SevenNet-l3i5 (machine-learned potential) predicts that Al substituting for Ge (site 5 of 5) in GeC (Cm) (1 in 15) has a substitutional energy of -0.47 eV.
DFT-PBEsol predicts that Zr at the Y position (ZrY) in tetragonal YOCl (P4/nmm) (1 in 8) (remark: doubtful: it includes the strain energy of another functional's geometry) has a substitutional energy of 2.83 eV.
DFT-PBEsol predicts that Sr at the Ba position (SrBa) in hexagonal BaAu₅ (P6/mmm) (1 in 6) has a substitutional energy of 0.01 eV.
DFT-PBEsol predicts that Zn at the Al position (ZnAl) in trigonal ScInAl₂O₆ (P-3m1) (1 in 6) has a substitutional energy of 5.62 eV.
DFT-PBEsol predicts that Ga at the Zn position (GaZn) in rhombohedral ordered Mg₀.₅Zn₀.₅O (R-3m) (1 in 7) has a substitutional energy of 1.18 eV.
DFT-PBEsol gives Cd at the Al position (CdAl) in rhombohedral BiAlO₃ (1 in 8) (remark: doubtful) a substitutional energy of 7.32 eV.
DFT-PBEsol predicts that Sn at the P position (SnP) (next to 1 Al and 3 Ga) in trigonal Ga₂AlP₂Sb (P3m1) (1 in 8) (remark: doubtful: it includes the strain energy of another functional's geometry) has a substitutional energy of 1.43 eV.
PET-MAD-S 1.6 (machine-learned potential) gives Ti at the W position (TiW) in orthorhombic ordered W₀.₂₅Mo₀.₇₅C (Imm2) (1 in 4) a substitutional energy of -0.84 eV.
DFT-r2SCAN gives Pb at the In position (PbIn) (site 1 of 2) in monoclinic InGa₂N₃ (Cm) (1 in 4) (remark: doubtful: it includes the strain energy of another functional's geometry) a substitutional energy of 2.61 eV.
DFT-PBEsol gives N at the O position (NO) (next to 1 Ir and 2 Pt) in orthorhombic IrPtO₄ (Cmmm) (1 in 16) a substitutional energy of 1.74 eV.
r²SCAN+D3(BJ) gives Cl at the Se position (ClSe) in trigonal Hf₂ZrS₅Se (P3m1) (1 in 4) a substitutional energy of -0.46 eV.
r²SCAN+rVV10 predicts that Bi substituting for Te (site 1 of 2) in a sheet of GeSb2Se2Te2 (1 in 8) has a substitutional energy of 0.72 eV.
SevenNet-l3i5 (machine-learned potential) predicts that Mn substituting for Co (next to 4 Co, 4 Ni and 4 Pt) in FeCo3PtNi3 (P-4m2) (1 in 12) has a substitutional energy of -0.22 eV.
AM05 predicts that Nb at the Mo position (NbMo) (site 1 of 2) in tetragonal CaPbMo₂O₈ (I-4) (1 in 4) (remark: doubtful: it includes the strain energy of another functional's geometry) has a substitutional energy of -0.27 eV.
PET-OMat-S (machine-learned potential) predicts that Li at the Ge position (LiGe) in rhombohedral GeBi₂Se₄ (R3m) (1 in 4) (remark: doubtful: it includes the strain energy of another functional's geometry) has a substitutional energy of -1.28 eV.
PET-OMat-S (machine-learned potential) gives C at the N position (CN) (site 4 of 4) in monoclinic YSc₅N₆ (P2/m) (1 in 12) a substitutional energy of 3.74 eV.
r²SCAN+rVV10 predicts that Rb at the Ba position (RbBa) in tetragonal BaIr₂P₂ (I4/mmm) (1 in 5) (remark: doubtful: it includes the strain energy of another functional's geometry) has a substitutional energy of 1.33 eV.
PBE+D3(BJ) gives Sb substituting for Se (next to 3 Nb) in NbWS2Se2 (P3m1) (1 in 8) a substitutional energy of 1.40 eV.
SevenNet-0 (machine-learned potential) gives Ta substituting for W in D019 WIr3 (P63/mmc) (1 in 6) a substitutional energy of -1.10 eV.
DFT (LDA) gives As at the O position (AsO) in tetragonal Ag₂O (P4₂/nnm) (under -1.6% of biaxial strain in the (001) plane, 1 in 8) (remark: doubtful: it includes the strain energy of another functional's geometry) a substitutional energy of 2.51 eV.
MACE-MPA-0 (machine-learned potential) gives Zn at the Li position (ZnLi) in layered alpha-LiAlO₂ (1 in 16) a substitutional energy of 3.20 eV.
PBE+D3(BJ) gives P at the O position (PO) (site 2 of 6) in monoclinic MgCdZn₆O₈ (Cm) (1 in 16) (remark: doubtful: it includes the strain energy of another functional's geometry) a substitutional energy of 4.37 eV.
DFT-r2SCAN predicts that Y at the Sr position (YSr) in cubic SrF₂ (1 in 8) has a substitutional energy of 2.07 eV.
PET-OMat-S (machine-learned potential) gives In substituting for Ga in GaAlBAs3 (P3m1) (1 in 9) a substitutional energy of 0.73 eV.